Calculated properties

Calculations on a neutral v_As center (site 1 of 6) in AlBAs2 (P1) (24-atom cell, from the pure elements) with HSE06 hybrid DFT (remark: doubtful: it includes the strain energy of another functional's geometry) yield an energy of formation of 3.14 eV.

Calculations on a free-standing 2D crystal of Bi2Sb2S3Te3 (Pm) (2 layers) with HSE06+D3(BJ) yield an IP of 5.45 eV.

Calculations on Zr8Sn (I4/mmm) with MACE-MPA-0 (machine-learned potential) (remark: without LO-TO splitting) yield a highest-frequency Γ mode without LO–TO splitting of 140 cm-1.

Calculations on an In_Cd center in stannite Cu2CdSnTe4 (1 in 4) with r2SCAN meta-GGA yield a substitution energy of 0.51 eV.

With r²SCAN+rVV10, we obtain for a W_Mo center (8-fold site) in V4Mo3Co (P4/mmm) (1 in 12) a density of electronic states g(E) within roughly 0.4 eV on either side of the Fermi level of 0.795 states/eV per atom, a spin polarization near the Fermi level of 20.78 %, a cell spin magnetic moment of 5.697 μ_B and a largest on-site spin moment of 1.518 μ_B.

With HSEsol+SOC, we obtain for a film with its surfaces parallel to the (100) planes of Hf4TiC5 (about 7 Å thick ({310} on the underlying cubic axes), with Ge for the outermost C) a calculated E_gap of 0.00 eV.

With r²SCAN+D3(BJ), we obtain for CuC2N3 (Cmcm) an E_f of 0.30 eV/atom.

Calculations on the (10-10) surface of CaPtGe (P-62m) (12.1 Å film) with r2SCAN meta-GGA yield an E_surf of 1.03 J/m2.